According to HSE06 hybrid DFT, the tungsten interstitial (W_i) in 4H-carborundum (spin-polarized, total moment 1 μB at charge state +3 and 0 μB at charge state +2) (remark: such barriers missed their lab check, and real ones can be far lower) has a ΔEb for hole capture, q = +2 (classical, from potential energy curves along the configuration coordinate) of 0.04 eV and a Marcus barrier for hole capture in charge state +2 of 0.02 eV.
According to HISS, an arsenic atom occupying an oxygen lattice site (AsO) in baddeleyite-type hafnium dioxide (O site with 4 Hf ligands, mean bond length 2.20 Å, net spin moment 0 μB when the charge is +5 and 1 μB when it is +4, metastable geometry at charge +5) (remark: it has rearranged away from the named sites; one charge is never the lowest (negative U); an unsure charge correction; the host also self-traps holes; such barriers missed their lab check, and real ones can be far lower) has a ΔEb for hole capture, q = +4 (classical, from potential energy curves along the configuration coordinate) of 0.02 eV and a Marcus barrier for hole capture in charge state +4 of 0.02 eV.
According to HISS, a magnesium atom occupying a zinc lattice site neighboring an oxygen vacancy (MgZn–VO) in indium gallium zinc oxide in P2/m (ordered cation arrangement, at the O site with 3 In and 1 Zn nearest neighbours, mean distance 2.12 Å, net magnetization 1 μB in charge state +1 and 0 μB in charge state 0, metastable structure in charge state 0) (remark: one charge is never the lowest (negative U); the pair isn't bound at some charges; such barriers missed their lab check, and real ones can be far lower) has a classical barrier for electron capture at charge state +1 (configuration-coordinate diagram) of 0.01 eV, an electron capture barrier from Marcus theory (initial charge state +1) of 0.01 eV, a ΔEb for hole capture, q = 0 (classical, from potential energy curves along the configuration coordinate) of 1.11 eV and a Marcus barrier for hole capture in charge state 0 of 1.19 eV.
According to r2SCAN meta-GGA, a carbon atom occupying an oxygen lattice site (CO) in quartz (silicon(IV) oxide) in P3221 (spin-polarized, total moment 1 μB at charge state +1 and 2 μB at charge state 0, not the lowest-energy structure but a metastable one at charge state 0) (remark: one charge is never the lowest (negative U); one vibration describes it poorly; such barriers missed their lab check, and real ones can be far lower) has a ΔEb for hole capture, q = 0 (classical, from potential energy curves along the configuration coordinate) of 1.16 eV.
According to r2SCAN meta-GGA, the tungsten interstitial (W_i) in wurtzite gallium mononitride (spin-polarized, total moment 1 μB at charge state +1 and 0 μB at charge state 0) (remark: the same atoms are lower as another defect; from an extrapolated curve; such barriers missed their lab check, and real ones can be far lower) has a ΔEb for hole capture, q = 0 (classical, from potential energy curves along the configuration coordinate) of 1.98 eV.
At the HSE06 hybrid DFT level, an yttrium atom occupying an aluminum lattice site neighboring an aluminum vacancy (YAl–VAl) in w-aluminium nitride (spin-polarized, total moment 1 μB at charge state -2 and 0 μB at charge state -3, not the lowest-energy structure but a metastable one at charge state -3) (remark: the carrier changes its orbital on the way; such barriers missed their lab check, and real ones can be far lower) shows a classical barrier for electron capture at charge state -2 (configuration-coordinate diagram) of 1.62 eV, an electron capture barrier from Marcus theory (initial charge state -2) of 0.71 eV and a Marcus barrier for hole capture in charge state -3 of 0.89 eV.
At the HSE06 hybrid DFT level, a manganese atom occupying a lanthanum lattice site (MnLa) in A-type lanthanum(III) oxide (spin-polarized, total moment 1 μB at charge state +3 and 2 μB at charge state +2) (remark: the spin is unsure; may be a broken-symmetry spin state; the host also self-traps holes; from an extrapolated curve; such barriers missed their lab check, and real ones can be far lower) shows a ΔEb for hole capture, q = +2 (classical, from potential energy curves along the configuration coordinate) of 0.07 eV and a Marcus barrier for hole capture in charge state +2 of 0.08 eV.
According to HSE06 hybrid DFT, a substitutional rhenium impurity (ReSi) in diamond cubic elemental silicon in Fd-3m (spin-polarized, total moment 1 μB at charge state 0 and 0 μB at charge state -1) (remark: such barriers missed their lab check, and real ones can be far lower) has a classical barrier for electron capture at charge state 0 (configuration-coordinate diagram) of 1.60 eV, an electron capture barrier from Marcus theory (initial charge state 0) of 1.68 eV and a Marcus barrier for hole capture in charge state -1 of 0.78 eV.
According to HISS, a silicon-on-nitrogen antisite neighboring a nitrogen vacancy (SiN–VN) in beta-trisilicon tetranitride (first N site 3-coordinate by Si, mean 1.74 Å, second N site 3-coordinate by Si, mean 1.74 Å, spin-only moments 1 μB (charge -1) and 0 μB (charge -2)) (remark: one charge is never the lowest (negative U); such barriers missed their lab check, and real ones can be far lower) has a classical barrier for electron capture at charge state -1 (configuration-coordinate diagram) of 1.15 eV and an electron capture barrier from Marcus theory (initial charge state -1) of 0.73 eV.
At the HSE06 hybrid DFT level, Nb on Ge's site in diamond-cubic Ge in Fd-3m (net spin 1 μB at charge 0 and 2 μB at charge -1) (remark: such barriers missed their lab check, and real ones can be far lower) shows a ΔEb for hole capture, q = -1 (classical, from potential energy curves along the configuration coordinate) of 0.12 eV and a Marcus barrier for hole capture in charge state -1 of 0.11 eV.
At the HISS level, an oxygen vacancy (VO) in beta-gallia in C2/m (O site with 3 Ga ligands, mean bond length 1.87 Å, net spin moment 1 μB when the charge is +1 and 0 μB when it is 0, metastable geometry at charge +1) (remark: one charge is never the lowest (negative U); from an extrapolated curve; such barriers missed their lab check, and real ones can be far lower) shows a classical barrier for electron capture at charge state +1 (configuration-coordinate diagram) of 0.22 eV.
At the DD-r2SCAN level, a nitrogen vacancy (VN) in disilicon dinitride oxide in Cmc21 (spin-polarized, total moment 0 μB at charge state +1 and 1 μB at charge state 0) (remark: the same atoms are lower as another defect; from an extrapolated curve; such barriers missed their lab check, and real ones can be far lower) shows a classical barrier for electron capture at charge state +1 (configuration-coordinate diagram) of 1.48 eV.